Simulation summary

* InAl3P4 (P-43m), interstitial Pt, an ordered alloy: DFT (r2SCAN) Q_Bader(Pt), q = +2 -1.07 e, Q_Bader(Pt), q = +1 -1.14 e, Q_Bader(Pt), q = 0 -1.17 e